{"compound": "Y + Cd system (two neutral atoms in free space)", "system": "lowest electronic state found, head-on collision, by centre-of-mass energy", "method": "scalar-relativistic MP2", "remark": "not checked against measurements; less sure, as one determinant describes the pair poorly", "classical turning point at 1 eV [angstrom]": 2.484}
{"compound": "Zn + Ag system (two neutral atoms in free space)", "system": "lowest electronic state found, head-on collision, by centre-of-mass energy", "method": "scalar-relativistic LDA", "remark": "not checked against measurements", "classical turning point at 1 eV [angstrom]": 1.904, "classical turning point at 3 eV [angstrom]": 1.777, "classical turning point at 10 eV [angstrom]": 1.574, "classical turning point at 30 eV [angstrom]": 1.352, "classical turning point at 100 eV [angstrom]": 1.096, "classical turning point at 300 eV [angstrom]": 0.853}
{"compound": "Ni + Se system (two neutral atoms in free space)", "system": "lowest electronic state found, head-on collision, by centre-of-mass energy", "method": "scalar-relativistic MP2", "remark": "not checked against measurements", "classical turning point at 3 eV [angstrom]": 1.551, "classical turning point at 10 eV [angstrom]": 1.402, "classical turning point at 30 eV [angstrom]": 1.218, "classical turning point at 100 eV [angstrom]": 0.991}
{"compound": "an isolated pair of neutral Y and Ta atoms", "system": "lowest electronic state found, head-on collision, by centre-of-mass energy", "method": "scalar-relativistic LDA", "remark": "not checked against measurements; lacks spin-orbit coupling, which matters here", "classical turning point at 1 eV [angstrom]": 1.805, "classical turning point at 3 eV [angstrom]": 1.737, "classical turning point at 10 eV [angstrom]": 1.600, "classical turning point at 30 eV [angstrom]": 1.415, "classical turning point at 100 eV [angstrom]": 1.165}
{"compound": "Cd + Te system (two neutral atoms in free space)", "system": "lowest electronic state found, head-on collision, by centre-of-mass energy", "method": "scalar-relativistic ωB97M-V", "remark": "not checked against measurements", "classical turning point at 1000 eV [angstrom]": 0.728, "classical turning point at 3000 eV [angstrom]": 0.526}
{"compound": "La + Os system (two neutral atoms in free space)", "system": "lowest electronic state found, head-on collision, by centre-of-mass energy", "method": "scalar-relativistic PBE0", "remark": "not checked against measurements", "classical turning point at 1000 eV [angstrom]": 0.765, "classical turning point at 3000 eV [angstrom]": 0.566}
{"compound": "an isolated pair of neutral Ar and Mn atoms", "system": "lowest electronic state found, head-on collision, by centre-of-mass energy", "method": "scalar-relativistic PBE0", "remark": "not checked against measurements", "classical turning point at 1000 eV [angstrom]": 0.4802, "classical turning point at 3000 eV [angstrom]": 0.3211}
{"compound": "an isolated pair of neutral Zn and Ta atoms", "system": "lowest electronic state found, head-on collision, by centre-of-mass energy", "method": "scalar-relativistic Hartree-Fock", "remark": "not checked against measurements; lacks spin-orbit coupling, which matters here", "classical turning point at 1 eV [angstrom]": 2.290, "classical turning point at 3 eV [angstrom]": 2.025, "classical turning point at 10 eV [angstrom]": 1.701, "classical turning point at 30 eV [angstrom]": 1.394, "classical turning point at 100 eV [angstrom]": 1.103}
{"compound": "an isolated pair of neutral As and Ru atoms", "system": "lowest electronic state found, head-on collision, by centre-of-mass energy", "method": "scalar-relativistic r²SCAN", "remark": "not checked against measurements", "classical turning point at 1000 eV [angstrom]": 0.626, "classical turning point at 3000 eV [angstrom]": 0.4529}
{"compound": "V + As system (two neutral atoms in free space)", "system": "lowest electronic state found, head-on collision, by centre-of-mass energy", "method": "scalar-relativistic ωB97M-V", "remark": "not checked against measurements", "classical turning point at 1000 eV [angstrom]": 0.537, "classical turning point at 3000 eV [angstrom]": 0.3777}
{"compound": "an isolated pair of neutral Ge and Bi atoms", "system": "lowest electronic state found, head-on collision, by centre-of-mass energy", "method": "scalar-relativistic r²SCAN", "remark": "not checked against measurements; lacks spin-orbit coupling, which matters here", "classical turning point at 1 eV [angstrom]": 1.929, "classical turning point at 3 eV [angstrom]": 1.844, "classical turning point at 10 eV [angstrom]": 1.669, "classical turning point at 30 eV [angstrom]": 1.447, "classical turning point at 100 eV [angstrom]": 1.176}
{"compound": "an isolated pair of neutral H and Te atoms", "system": "lowest electronic state found, head-on collision, by centre-of-mass energy", "method": "scalar-relativistic r²SCAN", "remark": "not checked against measurements", "classical turning point at 1000 eV [angstrom]": 0.2062, "classical turning point at 3000 eV [angstrom]": 0.1101}
{"compound": "Rb + I system (two neutral atoms in free space)", "system": "lowest electronic state found, head-on collision, by centre-of-mass energy", "method": "scalar-relativistic PBE0", "remark": "not checked against measurements", "classical turning point at 1 eV [angstrom]": 2.259, "classical turning point at 3 eV [angstrom]": 2.151, "classical turning point at 10 eV [angstrom]": 1.922, "classical turning point at 30 eV [angstrom]": 1.612, "classical turning point at 100 eV [angstrom]": 1.258, "classical turning point at 300 eV [angstrom]": 0.959}
{"compound": "O + Pt system (two neutral atoms in free space)", "system": "lowest electronic state found, head-on collision, by centre-of-mass energy", "method": "scalar-relativistic r²SCAN", "remark": "not checked against measurements", "classical turning point at 300 eV [angstrom]": 0.688, "classical turning point at 1000 eV [angstrom]": 0.4897, "classical turning point at 3000 eV [angstrom]": 0.3316}
{"compound": "Cl + Fe system (two neutral atoms in free space)", "system": "lowest electronic state found, head-on collision, by centre-of-mass energy", "method": "scalar-relativistic MP2", "remark": "not checked against measurements", "classical turning point at 3000 eV [angstrom]": 0.3184}
{"compound": "P + Ir system (two neutral atoms in free space)", "system": "lowest electronic state found, head-on collision, by centre-of-mass energy", "method": "scalar-relativistic LDA", "remark": "not checked against measurements; lacks spin-orbit coupling, which matters here", "classical turning point at 1 eV [angstrom]": 1.533, "classical turning point at 3 eV [angstrom]": 1.496, "classical turning point at 10 eV [angstrom]": 1.403, "classical turning point at 30 eV [angstrom]": 1.252, "classical turning point at 100 eV [angstrom]": 1.032, "classical turning point at 300 eV [angstrom]": 0.811}
{"compound": "an isolated pair of neutral Cd and Ba atoms", "system": "lowest electronic state found, head-on collision, by centre-of-mass energy", "method": "scalar-relativistic PBE0", "remark": "not checked against measurements", "classical turning point at 1 eV [angstrom]": 2.737, "classical turning point at 3 eV [angstrom]": 2.341, "classical turning point at 10 eV [angstrom]": 1.921, "classical turning point at 30 eV [angstrom]": 1.584, "classical turning point at 100 eV [angstrom]": 1.255, "classical turning point at 300 eV [angstrom]": 0.996}
{"compound": "Be + Ta system (two neutral atoms in free space)", "system": "lowest electronic state found, head-on collision, by centre-of-mass energy", "method": "scalar-relativistic MP2", "remark": "not checked against measurements", "classical turning point at 300 eV [angstrom]": 0.575, "classical turning point at 1000 eV [angstrom]": 0.3842, "classical turning point at 3000 eV [angstrom]": 0.2459}
{"compound": "Pd + La system (two neutral atoms in free space)", "system": "lowest electronic state found, head-on collision, by centre-of-mass energy", "method": "scalar-relativistic CCSD(T)", "remark": "not checked against measurements", "classical turning point at 1000 eV [angstrom]": 0.724}
{"compound": "Xe + Au system (two neutral atoms in free space)", "system": "lowest electronic state found, head-on collision, by centre-of-mass energy", "method": "scalar-relativistic ωB97M-V", "remark": "not checked against measurements", "classical turning point at 1000 eV [angstrom]": 0.778, "classical turning point at 3000 eV [angstrom]": 0.572}
{"compound": "C + Lu system (two neutral atoms in free space)", "system": "lowest electronic state found, head-on collision, by centre-of-mass energy", "method": "scalar-relativistic Hartree-Fock", "remark": "not checked against measurements", "classical turning point at 3 eV [angstrom]": 1.511, "classical turning point at 10 eV [angstrom]": 1.289, "classical turning point at 30 eV [angstrom]": 1.064, "classical turning point at 100 eV [angstrom]": 0.836, "classical turning point at 300 eV [angstrom]": 0.634, "classical turning point at 1000 eV [angstrom]": 0.4335}
{"compound": "W + Ir system (two neutral atoms in free space)", "system": "lowest electronic state found, head-on collision, by centre-of-mass energy", "method": "scalar-relativistic ωB97M-V", "remark": "not checked against measurements", "classical turning point at 300 eV [angstrom]": 0.990, "classical turning point at 1000 eV [angstrom]": 0.765, "classical turning point at 3000 eV [angstrom]": 0.582}
{"compound": "Ca + Ir system (two neutral atoms in free space)", "system": "lowest electronic state found, head-on collision, by centre-of-mass energy", "method": "scalar-relativistic ωB97M-V", "remark": "not checked against measurements; lacks spin-orbit coupling, which matters here", "classical turning point at 1 eV [angstrom]": 1.756, "classical turning point at 3 eV [angstrom]": 1.659, "classical turning point at 10 eV [angstrom]": 1.498, "classical turning point at 30 eV [angstrom]": 1.309, "classical turning point at 100 eV [angstrom]": 1.068}
{"compound": "K + Rb system (two neutral atoms in free space)", "system": "lowest electronic state found, head-on collision, by centre-of-mass energy", "method": "scalar-relativistic CCSD(T)", "remark": "not checked against measurements", "classical turning point at 1000 eV [angstrom]": 0.546}